Computed values

At the PBE level, Sn2Fe3Mn3 (P-6m2, hexagonal) shows a net magnetization of 1.39 μB per atom.